Simulation summary

- CsCl-type AuCs (space group Pm-3m, no. 221): HSEsol net moment 0.0 μB per atom
- monoclinic FO3PSn (space group Cc, no. 9): r2SCAN+rVV10 net moment 0.0 μB per atom
- hexagonal MnNi2Se3 (space group P6_3/mmc, no. 194): r2SCAN+rVV10 net moment 0.0 μB per atom
- trigonal Ba2H3I (space group P-3m1, no. 164): r2SCANh net moment 0.0 μB per atom
- LiNbRuIn (space group F-43m): r²SCAN net moment 0.0 μB per atom
- tetragonal AgCuF6K2 (space group I4/mmm, no. 139): r²SCAN net moment 0.0 μB per atom
- rhombohedral GaMn4Ni4Pt (space group R-3m, no. 166): r²SCAN net moment 1.9 μB per atom
- tetragonal BaSb (space group P4_12_12, no. 92): GGA-PBE net moment 0.0 μB per atom